Computed values

- alpha-Al2O3 (R-3c), pair made of Ca incorporated on the Al sublattice and Si incorporated on the Al sublattice (Ca(Al)–Si(Al)), charge +1, spin 1/2, about C1 symmetry, nucleus: Ca with 6 O at 2.06 to 2.36 Å, part of the defect, 4.07 Å from the atom with the most spin: hybrid DFT (HSE06) quadrupole coupling eQVzz/h of ⁴³Ca -5.04 MHz, field-gradient asymmetry η 0.58, net spin on the atom (in its Voronoi cell) 0.015 electrons, net s spin on the atom (in its PAW sphere) 0.003 electrons, net p spin on the atom (in its PAW sphere) 0.006 electrons, net d spin on the atom (in its PAW sphere) 0.009 electrons
- O4SiZr (I4_1/amd), pair made of Al incorporated on the Si sublattice and P incorporated on the Si sublattice (Al(Si)–P(Si)), in its lowest form at each charge: DD-r²SCAN (remark: the pair may not be bound; not checked against measurements) transition level above valence band (0/-2) 6.73 eV, pressure coefficient of the transition level's height above the valence band (0/-2) 25 meV/GPa, pressure coefficient of the transition level's depth below the conduction band (0/-2) 2 meV/GPa
- rock salt GaN with Be on 25% of the cation sites and Si on 25% of the cation sites, stress-free, one quasi-random Ga24Be12Si12N48 cell: HSE06 on r²SCAN+rVV10 geometries (remark: not checked against measurements) highest filled level relative to the wurtzite phase's (aligned at the anions) -0.13 eV, lowest empty level relative to the wurtzite phase's (aligned at the anions) -0.95 eV
- α-cristobalite SiO2(101) with 4.9 single silanols per nm², band of the bend of OH bonded to Si (mixed with the Si-O stretch of OH bonded to Si; motion of the slab's own bonds; the lower in wavenumber of 2 such; one mode per cell) at the reacting site after the step O-SiMe3* + [AlMe2(OiPr)]2 → O-Al2Me3(OiPr)2* + SiMe4 (earlier: SiMe3(NMe2) binds at O-H and loses NMe2 as HNMe2), 1.6 nm² cell: DFT (PBEsol) (remark: such values missed their lab check in r2SCAN+rVV10; the product may have lower forms) harmonic wavenumber 869 cm-1
- amorphous HfO2 surface with F at an areal density of 6.7 atoms/nm², O atom (bonded to C, and to Hf of the surface) of intact adsorbed CO2, coverage 0.84 per nm²: r²SCAN ΔSCF on r²SCAN+rVV10 geometries (remark: its lab check passed, but had no case like this; one small patch, and a learned potential made the glass; the surface is metastable, as it has a lower form; a bond of the surface opens) core-level O 1s binding energy (from the vacuum level of the adsorbate-free surface, calibrated to one measured line) 541.35 eV, core-level O 1s binding-energy shift (relative to the substrate's own line) 5.72 eV, initial-state part of the O 1s shift (relative to the substrate's own line) 3.55 eV, final-state (screening) part of the O 1s shift (relative to the substrate's own line) 2.17 eV
- β-Si3N4(0001) slab terminated by 6.0 NH2 and 6.0 NH per square nanometer of surface, Si atom (in Cl5H5HfN3Si2; bonded to 3 Cl and Si) of the adsorbed product of the step Hf-N-H* + Si2Cl6 → Hf-N-Si(SiCl3)Cl2* + HCl (earlier: HfCl4 binds at N-H and loses Cl as HCl, then NH3 replaces the grafted group's Cl with NH2, releasing HCl (three times); SiCl3 = trichlorosilyl), coverage 0.67 per nm²: PBEsol ΔSCF on r²SCAN+rVV10 geometries (remark: its lab check passed, but had no case like this; the product may have lower forms) core-level Si 2p3/2 binding energy (from the vacuum level of the adsorbate-free surface, calibrated to one measured line) 105.81 eV, core-level Si 2p3/2 binding-energy shift (relative to the substrate's own line) 1.26 eV
- amorphous In-Ga-Zn oxide (In:Ga:Zn = 3:2:1), O atom (bonded to 2 In and 1 Ga; 3.01 Å from the defect) at an O vacancy (charge 0; the missing O was bonded to 1 In and 2 Ga; nearest metals Ga at 1.5 Å, Ga at 1.7 Å, In at 2.7 Å, Ga at 3.3 Å and Zn at 3.6 Å): DFT (r2SCAN) (remark: not checked against measurements; a learned potential made the glass; with the core hole its sign may differ) initial-state O 1s binding-energy shift (relative to its element's mean in the defect-free film) -0.27 eV, initial-state O 1s binding-energy shift (relative to the same atom without the defect) -0.12 eV
- GeSe2 with an amorphous structure, one He atom, at one cell's bottleneck, in a ring of 10 Ge and 10 Se atoms, centred 2.5 Å from the nearest atom of the undisturbed glass, closest contact He to Se 2.70 Å: rev-vdW-DF2 on r²SCAN+rVV10 geometries (remark: not checked against measurements; a learned potential made the glass) barrier to permeation (highest point of the easiest path through the glass, relative to the free gas) 0.18 eV, barrier to diffusion (highest point of the easiest path through the glass, relative to the lowest site) 0.21 eV
- gas-phase dissociation FeCpMe(CO)2 → FeCp(CO)2 + CH3: r²SCAN-D4//ωB97X-D3(BJ) (remark: not checked against measurements) bond dissociation energy at 0 K 1.74 eV
- InP, Hf incorporated on the In sublattice (Hf(In)), charge +1, atom: P with 1 Hf at 2.50 Å and 3 In at 2.60 to 2.61 Å, 2.5 Å from the defect: r²SCAN ΔSCF (remark: such values missed their lab check, which had only other elements; one k-point can split like atoms by about 0.3 eV) core-level P 2p binding-energy shift (relative to the perfect crystal) 0.23 eV, initial-state part of the P 2p shift (relative to the perfect crystal) 0.12 eV, final-state (screening) part of the P 2p shift (relative to the perfect crystal) 0.11 eV
- W (Im-3m), random substitution of tungsten by zirconium, 3.0 per 100 lattice sites: r²SCAN on PBEsol geometries rough share of the projected density of states at the Fermi level (on W) 98 %, rough share of the projected density of states at the Fermi level (on Zr) 2 %
- amorphous In-Ga-Zn oxide (In:Ga:Zn = 2:3:1), O atom (neighbours Ga at 1.83 Å (which has 4 O), Ga at 1.84 Å (4 O), Zn at 2.06 Å (4 O)), defect-free, quenched sample 1, 1 eV broadening, energy scale calibrated to ZnO's measured peak: r²SCAN with half a core hole (remark: such values missed their lab check; a learned potential made the glass) onset of the O K-edge absorption (where the cross-section reaches 0.25 Mb) 532.93 eV, centroid of the O K-edge absorption (over 528 to 548 eV) 538.95 eV, peak energy of the O K-edge absorption (1st of 2 peaks) 535.6 eV, peak energy of the O K-edge absorption (2nd of 2 peaks) 538.1 eV
- Ru(0001) covered by a quarter monolayer of hcp-hollow O in a (2×2) structure, band of the W-F stretch of F bonded to W (one mode per cell) at the reacting site after the step WF6 → WF5* + F*, 1.0 nm² cell: DFT (PBEsol) (remark: such values missed their lab check in r2SCAN+rVV10; the product may have lower forms) harmonic wavenumber 650 cm-1
- monoclinic ZrO2 (P21/c), interstitial N, net spin 1 μB at charge +2 and 0 μB at charge +1: DFT (r2SCAN) (remark: such energies were too low in their lab check) vertical emission energy if radiative (electron capture at charge +2) 0.90 eV
- ligand exchange V(N(CH3)2)4 + Si2H6 → VH(N(CH3)2)3 + CH3N(CH3)SiH2SiH3 in the gas phase: ωB97X-D3(BJ) reaction entropy at 298 K and 1 bar 43.5 J/(mol K), zero-point contribution to the reaction enthalpy 0.3 kJ/mol
- Rh in place of one Al atom in the top plane of the Al/Rh-terminated RhAl(110) surface: RPBE on rescaled rev-vdW-DF2 geometries (remark: the same calculation in rev-vdW-DF2 missed its lab check on pure metals) substitution energy (Rh taken from solid Rh, Al returned to solid Al) 2.35 eV, segregation energy (from the like site 4.3 Å deep, negative if this site is favored) -0.60 eV